Relaxed structures from a DFT study of Ni(CH2CHCH2)Cp adsorbed on Ni/Si-terminated NiSi(111) precovered with 2.6 H per nm²

They can include metastable forms and reference structures, such as a clean host or a free molecule. Learned potentials proposed many of the starting structures, and made any amorphous part.

A slab (C8H13Ni43Si48), relaxed in rev-vdW-DF2 with the first 51 atoms held:
112
Lattice="12.2077 0 0 -3.6401 9.4845 0 0 0 27.5" pbc="T T F"
Si 10.925 0.632 6
Si 5.643 3.794 6
Si 0.36 6.955 6
Ni 10.224 2.833 6.214
Ni 4.942 5.995 6.214
Ni -0.341 9.156 6.214
Si 5.426 0.475 6.349
Si 0.144 3.637 6.349
Si 7.069 6.798 6.349
Si 1.746 1.488 6.425
Si 8.671 4.65 6.425
Si 3.389 7.811 6.425
Ni 3.874 2.291 6.56
Ni -1.409 5.453 6.56
Ni 5.516 8.614 6.56
Si 8.455 1.331 6.774
Si 3.172 4.492 6.774
Si -2.11 7.654 6.774
Ni 6.365 2.25 7.511
Ni 1.083 5.412 7.511
Ni 8.008 8.573 7.511
Ni -0.119 1.743 7.78
Ni 6.806 4.905 7.78
Ni 1.523 8.066 7.78
Si 9.998 2.662 8.517
Si 4.716 5.824 8.517
Si -0.567 8.985 8.517
Ni 2.372 1.702 8.731
Ni 9.297 4.863 8.731
Ni 4.015 8.025 8.731
Si 6.102 0.357 8.942
Si 4.499 2.505 8.866
Si 0.82 3.518 8.942
Si -0.783 5.667 8.866
Si 7.745 6.68 8.942
Si 6.142 8.828 8.866
Ni 8.229 1.16 9.077
Ni 2.947 4.321 9.077
Ni -2.336 7.483 9.077
Si 0.603 0.2 9.291
Si 7.528 3.361 9.291
Si 2.246 6.522 9.291
Ni 10.721 1.119 10.028
Ni 5.438 4.28 10.028
Ni 0.156 7.441 10.028
Ni 4.236 0.612 10.296
Ni -1.046 3.773 10.296
Ni 5.879 6.934 10.296
Si 2.147 1.531 11.033
Si 9.072 4.692 11.033
Si 3.789 7.854 11.033
Ni 1.433 3.74 11.231
Ni 6.693 0.569 11.286
Ni 8.369 6.908 11.263
Si 8.849 1.334 11.417
Si 5.165 2.392 11.422
Si 3.569 4.521 11.429
Si -0.103 5.551 11.449
Si -1.697 7.725 11.428
Ni 2.029 6.332 11.546
Si 6.834 8.709 11.463
Ni 0.404 0.033 11.596
Ni 7.326 3.18 11.574
Si -0.287 2.224 11.749
Si 6.635 5.391 11.739
Si 1.273 8.542 11.785
Ni 9.808 3.112 12.541
Ni 2.751 0.005 12.745
Ni 4.469 6.251 12.662
Ni 3.292 2.643 12.813
Ni -1.983 5.728 12.796
Ni 4.934 8.909 12.83
Ni 5.818 2.471 13.594
Si 1.299 3.458 13.645
Si 6.507 0.209 13.666
Ni 0.481 5.683 13.668
Si 8.216 6.613 13.656
Ni 7.401 8.802 13.695
Si 9.588 1.182 13.944
Ni -0.373 1.752 13.89
Si 7.939 3.148 13.945
Ni 6.536 4.962 13.888
Si 2.556 6.582 13.855
Si -1.108 7.482 13.929
Ni 1.056 8.234 13.952
Si 4.344 4.276 14.076
Si -1.069 4.048 14.213
Si 4.153 1.07 14.288
Si 5.816 7.221 14.261
Si -2.751 9.299 14.575
H 3.818 4.48 15.478
H -1.489 4.062 15.662
H 5.435 7.223 15.722
H -0.39 8.518 16.044
C 3.782 1.169 16.159
H 6.874 9.017 16.302
H 3.23 2.097 16.381
H 11.219 2.144 16.473
C -0.571 9.42 16.646
H 4.766 1.249 16.658
Ni 1.016 0.076 16.914
C 7.511 9.447 17.069
C 11.519 1.364 17.167
C -0.918 9.17 17.968
C 8.038 8.768 18.192
C 0.08 1.533 18.328
H -1.003 8.142 18.328
H 7.925 7.712 18.421
H 2.879 0.452 18.73
H 0.53 2.459 18.678
C 0.215 0.241 18.941
H 0.764 0.033 19.857

A slab (C8H13Ni43Si48), relaxed in rev-vdW-DF2 with the first 51 atoms held:
112
Lattice="12.2077 0 0 -3.6401 9.4845 0 0 0 27.5" pbc="T T F"
Si 10.925 0.632 6
Si 5.643 3.794 6
Si 0.36 6.955 6
Ni 10.224 2.833 6.214
Ni 4.942 5.995 6.214
Ni -0.341 9.156 6.214
Si 5.426 0.475 6.349
Si 0.144 3.637 6.349
Si 7.069 6.798 6.349
Si 1.746 1.488 6.425
Si 8.671 4.65 6.425
Si 3.389 7.811 6.425
Ni 3.874 2.291 6.56
Ni -1.409 5.453 6.56
Ni 5.516 8.614 6.56
Si 8.455 1.331 6.774
Si 3.172 4.492 6.774
Si -2.11 7.654 6.774
Ni 6.365 2.25 7.511
Ni 1.083 5.412 7.511
Ni 8.008 8.573 7.511
Ni -0.119 1.743 7.78
Ni 6.806 4.905 7.78
Ni 1.523 8.066 7.78
Si 9.998 2.662 8.517
Si 4.716 5.824 8.517
Si -0.567 8.985 8.517
Ni 2.372 1.702 8.731
Ni 9.297 4.863 8.731
Ni 4.015 8.025 8.731
Si 6.102 0.357 8.942
Si 4.499 2.505 8.866
Si 0.82 3.518 8.942
Si -0.783 5.667 8.866
Si 7.745 6.68 8.942
Si 6.142 8.828 8.866
Ni 8.229 1.16 9.077
Ni 2.947 4.321 9.077
Ni -2.336 7.483 9.077
Si 0.603 0.2 9.291
Si 7.528 3.361 9.291
Si 2.246 6.522 9.291
Ni 10.721 1.119 10.028
Ni 5.438 4.28 10.028
Ni 0.156 7.441 10.028
Ni 4.236 0.612 10.296
Ni -1.046 3.773 10.296
Ni 5.879 6.934 10.296
Si 2.147 1.531 11.033
Si 9.072 4.692 11.033
Si 3.789 7.854 11.033
Ni 6.704 0.569 11.233
Ni 1.434 3.742 11.257
Ni 8.359 6.901 11.279
Si 8.849 1.34 11.411
Si 3.577 4.521 11.424
Si -0.111 5.554 11.42
Si -1.706 7.724 11.426
Si 5.166 2.389 11.458
Si 6.829 8.709 11.462
Ni 0.404 0.033 11.602
Ni 7.309 3.179 11.584
Ni 2.026 6.37 11.617
Si -0.299 2.22 11.75
Si 6.611 5.387 11.762
Si 1.29 8.564 11.777
Ni 9.79 3.115 12.536
Ni 4.487 6.295 12.583
Ni -0.836 9.471 12.729
Ni 3.281 2.622 12.829
Ni -1.993 5.736 12.79
Ni 4.922 8.933 12.824
Si 6.545 0.332 13.603
Ni 0.422 5.62 13.638
Ni 5.776 2.532 13.662
Si 1.256 3.408 13.657
Si 8.188 6.594 13.669
Ni 7.407 8.801 13.687
Ni -0.403 1.738 13.895
Si 7.928 3.221 13.934
Ni 6.465 5 13.931
Si -1.064 7.475 13.912
Ni 1.187 8.119 13.945
Si 9.558 1.197 13.965
Si 4.273 4.356 14.018
Si 2.56 6.17 13.961
Si -1.124 4.031 14.218
Si 5.782 7.265 14.249
Si 4.182 1.008 14.281
Si -2.733 9.28 14.558
H 2.469 7.588 14.853
H -1.559 4.06 15.663
H 5.365 7.293 15.701
H -0.392 8.439 16.041
C 3.839 1.071 16.158
H 6.888 9.033 16.299
H 3.324 2.017 16.396
H 11.264 2.151 16.459
H 4.832 1.11 16.646
C -0.554 9.346 16.64
Ni 1.038 0.06 16.901
C 7.531 9.459 17.064
C 11.559 1.371 17.154
C -0.912 9.108 17.961
C 8.052 8.778 18.189
C 0.123 1.537 18.314
H -1.028 8.083 18.323
H 7.928 7.725 18.423
H 2.905 0.386 18.723
H 0.583 2.459 18.66
C 0.243 0.247 18.933
H 0.79 0.037 19.848

A slab (C8H13Ni43Si48), relaxed in rev-vdW-DF2 with the first 51 atoms held:
112
Lattice="12.2077 0 0 -3.6401 9.4845 0 0 0 27.5" pbc="T T F"
Si 10.925 0.632 6
Si 5.643 3.794 6
Si 0.36 6.955 6
Ni 10.224 2.833 6.214
Ni 4.942 5.995 6.214
Ni -0.341 9.156 6.214
Si 5.426 0.475 6.349
Si 0.144 3.637 6.349
Si 7.069 6.798 6.349
Si 1.746 1.488 6.425
Si 8.671 4.65 6.425
Si 3.389 7.811 6.425
Ni 3.874 2.291 6.56
Ni -1.409 5.453 6.56
Ni 5.516 8.614 6.56
Si 8.455 1.331 6.774
Si 3.172 4.492 6.774
Si -2.11 7.654 6.774
Ni 6.365 2.25 7.511
Ni 1.083 5.412 7.511
Ni 8.008 8.573 7.511
Ni -0.119 1.743 7.78
Ni 6.806 4.905 7.78
Ni 1.523 8.066 7.78
Si 9.998 2.662 8.517
Si 4.716 5.824 8.517
Si -0.567 8.985 8.517
Ni 2.372 1.702 8.731
Ni 9.297 4.863 8.731
Ni 4.015 8.025 8.731
Si 6.102 0.357 8.942
Si 4.499 2.505 8.866
Si 0.82 3.518 8.942
Si -0.783 5.667 8.866
Si 7.745 6.68 8.942
Si 6.142 8.828 8.866
Ni 8.229 1.16 9.077
Ni 2.947 4.321 9.077
Ni -2.336 7.483 9.077
Si 0.603 0.2 9.291
Si 7.528 3.361 9.291
Si 2.246 6.522 9.291
Ni 10.721 1.119 10.028
Ni 5.438 4.28 10.028
Ni 0.156 7.441 10.028
Ni 4.236 0.612 10.296
Ni -1.046 3.773 10.296
Ni 5.879 6.934 10.296
Si 2.147 1.531 11.033
Si 9.072 4.692 11.033
Si 3.789 7.854 11.033
Ni 1.42 3.728 11.248
Ni 8.37 6.905 11.22
Ni 6.709 0.579 11.271
Si 8.858 1.386 11.422
Si 5.179 2.39 11.426
Si 3.563 4.511 11.424
Si -1.695 7.683 11.428
Si -0.107 5.544 11.471
Ni 2.034 6.33 11.545
Si 6.817 8.717 11.461
Ni 0.389 0.021 11.587
Ni 7.331 3.199 11.604
Si 6.641 5.396 11.726
Si -0.342 2.228 11.776
Si 1.316 8.536 11.765
Ni 4.476 6.245 12.645
Ni -0.807 9.473 12.605
Ni 9.721 3.154 12.708
Ni 3.299 2.633 12.811
Ni -1.986 5.767 12.84
Ni 4.927 8.893 12.82
Si 6.512 0.257 13.615
Ni 5.781 2.472 13.628
Si 8.192 6.642 13.589
Si 1.276 3.414 13.652
Ni 0.526 5.693 13.66
Ni 7.374 8.829 13.69
Si 2.593 6.612 13.844
Si 9.528 1.167 13.919
Ni -0.489 1.841 13.937
Ni 6.541 4.919 13.853
Ni 1.081 8.249 13.949
Si 0.931 0.055 13.968
Si -1.067 7.524 13.997
Si 4.342 4.276 14.072
Si 4.119 1.027 14.282
Si -1.042 4.12 14.292
Si 5.834 7.195 14.256
Si 7.838 3.018 14.371
H 8.87 5.184 15.419
H 3.81 4.496 15.467
H 3.705 1.093 15.734
H 5.468 7.185 15.721
H 7.417 0.289 15.998
C -1.469 4.347 16.157
C 9.271 4.643 16.284
H -0.875 5.228 16.473
Ni 8.129 2.998 16.664
C 7.638 0.958 16.828
H -1.14 3.489 16.762
H 9.83 0.575 17.166
H 5.614 1.817 17.317
C 8.511 4.815 17.447
H 7.601 5.422 17.401
C 8.914 1.071 17.475
C 6.673 1.736 17.549
H 8.957 4.701 18.437
C 8.757 1.976 18.537
C 7.373 2.398 18.582
H 9.546 2.332 19.197
H 6.947 3.093 19.3

A slab (C8H13Ni43Si48), relaxed in rev-vdW-DF2 with the first 51 atoms held:
112
Lattice="12.2077 0 0 -3.6401 9.4845 0 0 0 27.5" pbc="T T F"
Si 10.925 0.632 6
Si 5.643 3.794 6
Si 0.36 6.955 6
Ni 10.224 2.833 6.214
Ni 4.942 5.995 6.214
Ni -0.341 9.156 6.214
Si 5.426 0.475 6.349
Si 0.144 3.637 6.349
Si 7.069 6.798 6.349
Si 1.746 1.488 6.425
Si 8.671 4.65 6.425
Si 3.389 7.811 6.425
Ni 3.874 2.291 6.56
Ni -1.409 5.453 6.56
Ni 5.516 8.614 6.56
Si 8.455 1.331 6.774
Si 3.172 4.492 6.774
Si -2.11 7.654 6.774
Ni 6.365 2.25 7.511
Ni 1.083 5.412 7.511
Ni 8.008 8.573 7.511
Ni -0.119 1.743 7.78
Ni 6.806 4.905 7.78
Ni 1.523 8.066 7.78
Si 9.998 2.662 8.517
Si 4.716 5.824 8.517
Si -0.567 8.985 8.517
Ni 2.372 1.702 8.731
Ni 9.297 4.863 8.731
Ni 4.015 8.025 8.731
Si 6.102 0.357 8.942
Si 4.499 2.505 8.866
Si 0.82 3.518 8.942
Si -0.783 5.667 8.866
Si 7.745 6.68 8.942
Si 6.142 8.828 8.866
Ni 8.229 1.16 9.077
Ni 2.947 4.321 9.077
Ni -2.336 7.483 9.077
Si 0.603 0.2 9.291
Si 7.528 3.361 9.291
Si 2.246 6.522 9.291
Ni 10.721 1.119 10.028
Ni 5.438 4.28 10.028
Ni 0.156 7.441 10.028
Ni 4.236 0.612 10.296
Ni -1.046 3.773 10.296
Ni 5.879 6.934 10.296
Si 2.147 1.531 11.033
Si 9.072 4.692 11.033
Si 3.789 7.854 11.033
Ni 6.702 0.566 11.267
Ni 1.42 3.731 11.268
Ni 8.345 6.89 11.267
Si 8.853 1.35 11.428
Si 3.574 4.513 11.426
Si -1.712 7.673 11.426
Si 5.163 2.382 11.466
Si -0.123 5.546 11.462
Si 6.802 8.706 11.468
Ni 0.379 0.01 11.584
Ni 7.306 3.172 11.588
Ni 2.024 6.326 11.575
Si -0.316 2.218 11.763
Si 6.608 5.38 11.763
Si 1.326 8.538 11.776
Ni 9.778 3.134 12.575
Ni 4.492 6.293 12.58
Ni -0.793 9.454 12.573
Ni 3.27 2.622 12.825
Ni -2.01 5.781 12.834
Ni 4.911 8.94 12.839
Si 6.512 0.256 13.672
Ni 5.735 2.489 13.68
Si 1.232 3.415 13.668
Ni 0.455 5.653 13.672
Si 8.159 6.575 13.667
Ni 7.38 8.816 13.679
Si 0.947 0.034 13.943
Ni -0.495 1.825 13.928
Si 7.874 3.185 13.945
Ni 6.432 4.979 13.927
Si 2.583 6.36 13.923
Si 9.515 1.202 14.005
Si 4.232 4.356 14.009
Si -1.052 7.52 14.012
Ni 1.141 8.16 13.951
Si 4.112 0.956 14.262
Si -1.148 4.106 14.27
Si 5.788 7.261 14.263
H 3.64 0.995 15.687
H -1.559 4.123 15.72
H 5.4 7.26 15.719
H 4.658 9.464 16.593
H 3.021 7.331 16.905
C 7.271 0.018 16.951
C 2.755 8.367 17.099
H 6.919 2.225 17.237
C 6.546 1.205 17.292
C 1.533 8.838 17.625
C 5.276 0.787 17.777
H 0.667 8.233 17.883
H 4.488 1.438 18.149
Ni 3.106 9.415 18.948
H 5.544 8.461 19.598
C 4.799 9.165 19.975
H 8.807 0.691 20.177
C 3.645 8.679 20.646
H 3.474 7.606 20.776
C 6.248 0.14 20.869
H 6.496 1.175 21.127
H 1.626 9.281 21.203

A slab (C8H13Ni43Si48), relaxed in rev-vdW-DF2 with the first 51 atoms held:
112
Lattice="12.2077 0 0 -3.6401 9.4845 0 0 0 27.5" pbc="T T F"
Si 10.925 0.632 6
Si 5.643 3.794 6
Si 0.36 6.955 6
Ni 10.224 2.833 6.214
Ni 4.942 5.995 6.214
Ni -0.341 9.156 6.214
Si 5.426 0.475 6.349
Si 0.144 3.637 6.349
Si 7.069 6.798 6.349
Si 1.746 1.488 6.425
Si 8.671 4.65 6.425
Si 3.389 7.811 6.425
Ni 3.874 2.291 6.56
Ni -1.409 5.453 6.56
Ni 5.516 8.614 6.56
Si 8.455 1.331 6.774
Si 3.172 4.492 6.774
Si -2.11 7.654 6.774
Ni 6.365 2.25 7.511
Ni 1.083 5.412 7.511
Ni 8.008 8.573 7.511
Ni -0.119 1.743 7.78
Ni 6.806 4.905 7.78
Ni 1.523 8.066 7.78
Si 9.998 2.662 8.517
Si 4.716 5.824 8.517
Si -0.567 8.985 8.517
Ni 2.372 1.702 8.731
Ni 9.297 4.863 8.731
Ni 4.015 8.025 8.731
Si 6.102 0.357 8.942
Si 4.499 2.505 8.866
Si 0.82 3.518 8.942
Si -0.783 5.667 8.866
Si 7.745 6.68 8.942
Si 6.142 8.828 8.866
Ni 8.229 1.16 9.077
Ni 2.947 4.321 9.077
Ni -2.336 7.483 9.077
Si 0.603 0.2 9.291
Si 7.528 3.361 9.291
Si 2.246 6.522 9.291
Ni 10.721 1.119 10.028
Ni 5.438 4.28 10.028
Ni 0.156 7.441 10.028
Ni 4.236 0.612 10.296
Ni -1.046 3.773 10.296
Ni 5.879 6.934 10.296
Si 2.147 1.531 11.033
Si 9.072 4.692 11.033
Si 3.789 7.854 11.033
Ni 6.707 0.586 11.242
Ni 8.358 6.88 11.217
Ni 1.43 3.739 11.256
Si 8.861 1.354 11.444
Si 5.156 2.394 11.442
Si 3.585 4.508 11.442
Si -0.129 5.553 11.43
Si -1.708 7.686 11.434
Ni 0.391 0.001 11.54
Ni 7.32 3.163 11.531
Ni 2.024 6.313 11.527
Si 6.811 8.697 11.481
Si -0.298 2.216 11.757
Si 6.597 5.378 11.808
Si 1.351 8.543 11.752
Ni 4.458 6.286 12.619
Ni 9.737 3.126 12.674
Ni -0.816 9.441 12.687
Ni 3.289 2.655 12.847
Ni -1.996 5.798 12.817
Ni 4.929 8.968 12.86
Si 6.519 0.275 13.634
Ni 5.804 2.535 13.597
Ni 0.481 5.678 13.621
Si 8.208 6.611 13.618
Si 1.247 3.451 13.652
Ni 7.441 8.883 13.687
Si 0.933 0.315 13.841
Si 7.839 3.531 13.821
Si 2.549 6.502 13.806
Ni -0.535 1.955 13.93
Ni 1.131 8.229 13.911
Ni 6.323 5.138 14.012
Si 9.545 1.168 14.124
Si -1.007 7.45 14.11
Si 5.87 7.343 14.204
Si 4.169 1.043 14.286
Si -1.152 4.197 14.301
Si 4.215 4.229 14.332
H 8.926 1.392 15.482
H -1.601 7.634 15.486
H -1.544 4.287 15.756
C 3.667 1.126 16.127
H 2.561 1.151 16.142
H 6.123 2.584 16.076
H 3.825 6.979 16.078
H 1.552 5.536 16.5
H 3.94 0.142 16.561
Ni 4.094 4.2 16.634
C 5.489 2.782 16.944
C 3.677 6.226 16.853
C 4.219 2.189 17.039
C 2.462 5.48 17.094
H 6.023 3.101 17.842
C 4.618 5.899 17.867
H 3.771 2.15 18.039
H 5.626 6.296 17.956
C 2.676 4.686 18.24
H 1.968 3.98 18.668
C 4.008 4.927 18.705
H 4.485 4.423 19.544

A slab (H3Ni42Si48), relaxed in rev-vdW-DF2 with the first 51 atoms held:
93
Lattice="12.2077 0 0 -3.6401 9.4845 0 0 0 27.5" pbc="T T F"
Si 10.925 0.632 6
Si 5.643 3.794 6
Si 0.36 6.955 6
Ni 10.224 2.833 6.214
Ni 4.942 5.995 6.214
Ni -0.341 9.156 6.214
Si 5.426 0.475 6.349
Si 0.144 3.637 6.349
Si 7.069 6.798 6.349
Si 1.746 1.488 6.425
Si 8.671 4.65 6.425
Si 3.389 7.811 6.425
Ni 3.874 2.291 6.56
Ni -1.409 5.453 6.56
Ni 5.516 8.614 6.56
Si 8.455 1.331 6.774
Si 3.172 4.492 6.774
Si -2.11 7.654 6.774
Ni 6.365 2.25 7.511
Ni 1.083 5.412 7.511
Ni 8.008 8.573 7.511
Ni -0.119 1.743 7.78
Ni 6.806 4.905 7.78
Ni 1.523 8.066 7.78
Si 9.998 2.662 8.517
Si 4.716 5.824 8.517
Si -0.567 8.985 8.517
Ni 2.372 1.702 8.731
Ni 9.297 4.863 8.731
Ni 4.015 8.025 8.731
Si 6.102 0.357 8.942
Si 4.499 2.505 8.866
Si 0.82 3.518 8.942
Si -0.783 5.667 8.866
Si 7.745 6.68 8.942
Si 6.142 8.828 8.866
Ni 8.229 1.16 9.077
Ni 2.947 4.321 9.077
Ni -2.336 7.483 9.077
Si 0.603 0.2 9.291
Si 7.528 3.361 9.291
Si 2.246 6.522 9.291
Ni 10.721 1.119 10.028
Ni 5.438 4.28 10.028
Ni 0.156 7.441 10.028
Ni 4.236 0.612 10.296
Ni -1.046 3.773 10.296
Ni 5.879 6.934 10.296
Si 2.147 1.531 11.033
Si 9.072 4.692 11.033
Si 3.789 7.854 11.033
Ni 1.439 3.723 11.219
Ni 8.358 6.899 11.244
Ni 6.693 0.567 11.29
Si 8.851 1.336 11.418
Si 5.159 2.388 11.416
Si 3.573 4.519 11.428
Si -1.698 7.676 11.43
Si -0.111 5.531 11.499
Ni 2.028 6.319 11.546
Si 6.81 8.708 11.477
Ni 0.386 0.009 11.582
Ni 7.313 3.169 11.571
Si 6.633 5.388 11.741
Si -0.308 2.227 11.791
Si 1.304 8.528 11.779
Ni 9.788 3.131 12.527
Ni -0.822 9.475 12.612
Ni 4.467 6.254 12.672
Ni 3.298 2.636 12.806
Ni 4.909 8.929 12.844
Ni -2 5.77 12.863
Ni 5.773 2.467 13.604
Si 1.303 3.434 13.632
Si 8.173 6.631 13.647
Si 6.493 0.227 13.678
Ni 0.494 5.696 13.715
Ni 7.36 8.848 13.696
Si 2.565 6.628 13.848
Si 7.889 3.131 13.931
Ni 6.511 4.967 13.891
Si 0.913 0.096 13.959
Si 9.508 1.214 14.011
Ni -0.514 1.88 13.98
Si -1.107 7.543 14.022
Ni 1.043 8.248 13.962
Si 4.327 4.273 14.086
Si -1.05 4.083 14.211
Si 4.111 1.034 14.29
Si 5.8 7.246 14.284
H 3.76 4.487 15.467
H 3.7 1.117 15.736
H 5.437 7.242 15.744
